Q: What does r2SCAN give for Cd2GaZr5 (I4/mcm)?
A: The density is 7.263 g/cm3, the average nearest-neighbour interatomic distance is 2.856 angstrom, the unit-cell edge length a is 11.24 angstrom, the c lattice constant is 5.434 angstrom and the average distance from the Cd site to its 10 nearest neighbors is 3.073 angstrom.

Task: estimate the r2SCAN result for Sr3Ta2ZrO9 (P-3m1).
Answer: density 7.064 g/cm3, average nearest-neighbour interatomic distance 2.184 angstrom, unit-cell edge length a 5.759 angstrom, c lattice constant 7.040 angstrom and average distance from the Zr site to its 6 nearest neighbors 2.087 angstrom

Task: estimate the PBEsol result for Al3BiCd (P21/m).
Answer: density 6.423 g/cm3, average nearest-neighbour interatomic distance 2.857 angstrom, unit-cell edge length a 4.061 angstrom, b lattice parameter 4.069 angstrom, c lattice constant 12.59 angstrom and β angle of the conventional unit cell 90.59 °

Q: What does r2SCAN give for Al4B3GaSb8 (Cm)?
A: The density is 4.901 g/cm3, the average nearest-neighbour interatomic distance is 2.435 angstrom, the unit-cell edge length a is 14.43 angstrom, the b lattice parameter is 8.263 angstrom, the c lattice constant is 7.125 angstrom and the β angle of the conventional unit cell is 109.2 °.

Task: estimate the r2SCAN result for Ag2GeMgSe4 (C2).
Answer: density 5.059 g/cm3 and average nearest-neighbour interatomic distance 2.472 angstrom

Task: estimate the PBEsol result for Al2Co2NiRu (P3m1).
Answer: density 7.872 g/cm3, average nearest-neighbour interatomic distance 2.436 angstrom, unit-cell edge length a 4.040 angstrom, c lattice constant 4.948 angstrom and average distance from the Al site to its 14 nearest neighbors 2.638 angstrom

Task: estimate the r2SCAN result for GePdRu3Si2Zr2 (Amm2).
Answer: density 8.598 g/cm3, average nearest-neighbour interatomic distance 2.524 angstrom, unit-cell edge length a 3.872 angstrom, b lattice parameter 10.81 angstrom, c lattice constant 6.652 angstrom and average distance from the Pd site to its 7 nearest neighbors 2.697 angstrom

Q: What does PBEsol give for AuF6Ir (R-3)?
A: The density is 7.476 g/cm3, the average nearest-neighbour interatomic distance is 1.977 angstrom, the unit-cell edge length a is 5.094 angstrom, the c lattice constant is 14.92 angstrom and the average distance from the Ir site to its 6 nearest neighbors is 1.932 angstrom.

Task: estimate the HSE06 result for FO2RbSe (P21/m).
Answer: density 3.352 g/cm3, average nearest-neighbour interatomic distance 1.951 angstrom, unit-cell edge length a 4.659 angstrom, b lattice parameter 6.330 angstrom, c lattice constant 7.599 angstrom and β angle of the conventional unit cell 107.7 °

Q: What does r2SCAN give for BMg2Pd6 (Fm-3m)?
A: The density is 8.854 g/cm3, the average nearest-neighbour interatomic distance is 2.241 angstrom, the unit-cell edge length a is 8.060 angstrom and the average distance from the Mg site to its 12 nearest neighbors is 2.850 angstrom.

Q: What does PBEsol give for FeSi2Ti2 (P4/mbm)?
A: The density is 5.095 g/cm3, the average nearest-neighbour interatomic distance is 2.384 angstrom, the unit-cell edge length a is 5.984 angstrom, the c lattice constant is 3.782 angstrom and the average distance from the Si site to its 9 nearest neighbors is 2.507 angstrom.

Q: What does PBEsol give for Al2Co7 (P-3m1) (collinear AFM, moments changing sign from one (11-20) plane to the next)?
A: The density is 8.172 g/cm3 and the average nearest-neighbour interatomic distance is 2.416 angstrom.

Q: What does HSE06 give for AgAsS4Sr (I-4)?
A: The density is 3.181 g/cm3, the average nearest-neighbour interatomic distance is 2.332 angstrom, the unit-cell edge length a is 6.858 angstrom, the c lattice constant is 8.849 angstrom and the average distance from the Sr site to its 4 nearest neighbors is 2.940 angstrom.

Task: estimate the HSE06 result for Cd5Hg2S7 (R3m).
Answer: density 5.482 g/cm3, average nearest-neighbour interatomic distance 2.554 angstrom, unit-cell edge length a 4.174 angstrom, c lattice constant 71.53 angstrom and average distance from the S site to its 4 nearest neighbors 2.556 angstrom

Q: What does HSE06 give for CsF3Mg (Pm-3m) (initial space group I4/mcm)?
A: The density is 4.766 g/cm3, the average nearest-neighbour interatomic distance is 2.280 angstrom, the unit-cell edge length a is 4.210 angstrom and the shortest interatomic distance involving Mg is 2.105 angstrom.

Q: What does PBEsol give for MnNbRh2 (P4/mmm)?
A: The density is 10.24 g/cm3, the average nearest-neighbour interatomic distance is 2.657 angstrom, the unit-cell edge length a is 2.869 angstrom, the c lattice constant is 20.91 angstrom and the average distance from the Nb site to its 12 nearest neighbors is 2.804 angstrom.

Q: What does r2SCAN give for ordered Hf0.8Ti0.2C (R-3m)?
A: The density is 11.34 g/cm3, the average nearest-neighbour interatomic distance is 2.285 angstrom, the unit-cell edge length a is 3.245 angstrom, the c lattice constant is 39.62 angstrom and the average distance from the Hf site to its 6 nearest neighbors is 2.306 angstrom.

Q: What does r2SCAN give for GaPO4 (I41/a) (at 6 GPa)?
A: The density is 4.538 g/cm3, the average nearest-neighbour interatomic distance is 1.592 angstrom and the average distance from the Ga site to its 4 nearest neighbors is 1.852 angstrom.
As measured, GaPO4 (P3121) at ambient pressure has a density of 3570 kg/m³.

Task: estimate the PBEsol result for BaCuF6 (R-3m).
Answer: density 4.781 g/cm3, average nearest-neighbour interatomic distance 1.962 angstrom, unit-cell edge length a 7.387 angstrom, c lattice constant 6.941 angstrom and average distance from the Ba site to its 10 nearest neighbors 2.783 angstrom

Q: What does PBEsol give for CoCrPd6 (P4/mmm) (remark: not the ground state)?
A: The density is 11.13 g/cm3, the average nearest-neighbour interatomic distance is 2.692 angstrom, the unit-cell edge length a is 5.399 angstrom, the c lattice constant is 3.835 angstrom and the average distance from the Co site to its 12 nearest neighbors is 2.699 angstrom.

Task: estimate the r2SCAN result for FeHfInRh (P4/nmm).
Answer: density 12.00 g/cm3 and average nearest-neighbour interatomic distance 2.704 angstrom

Task: estimate the r2SCAN result for CoFe7 (Pmmm).
Answer: density 8.046 g/cm3, average nearest-neighbour interatomic distance 2.456 angstrom, unit-cell edge length a 2.849 angstrom, b lattice parameter 4.034 angstrom, c lattice constant 8.078 angstrom and average distance from the Co site to its 8 nearest neighbors 2.456 angstrom

Q: What does r2SCAN give for AgCoRu6 (P2/m)?
A: The density is 11.64 g/cm3, the average nearest-neighbour interatomic distance is 2.632 angstrom, the unit-cell edge length a is 4.662 angstrom, the b lattice parameter is 2.683 angstrom, the c lattice constant is 8.958 angstrom and the β angle of the conventional unit cell is 100.2 °.

Q: What does PBEsol give for B20 CrGe (P213) (-3% biaxial strain in the (001) plane)?
A: The density is 8.270 g/cm3, the average nearest-neighbour interatomic distance is 2.355 angstrom, the distance from germanium to the closest atom in its first coordination shell is 2.355 angstrom, the maximum distance from Ge to its first-shell neighbors is 2.956 angstrom and the strain along the (001) plane normal is 2.437 %.